Computed values

Q: What does HISS give for Hf3ZrCN3 [P4/mmm, tetragonal]?
A: The density of states within about 0.2 eV of the Fermi level is 0.222 states/eV per atom.